Simulation summary

With HSE06, we obtain for vacancy-assisted diffusion of substitutional fluorine on oxygen sites in tetragonal GeO₂ (path: the lowest for long-range travel along one line, charge +3) (remark: the pair may not be bound; not checked against measurements) a migration energy ΔE_m of 1.75 eV.